Task: estimate the DFT (LDA) result for HgS₂Se₂Zn₃ (Pmm2).
Answer: hole eff. mass (directional harmonic avg.) 0.190 m₀, Hill shear modulus 27.18 GPa, VRH-averaged elastic modulus E 72.61 GPa, ν_H 0.336 and speed of sound (longitudinal, polycrystalline) 4.302 km/s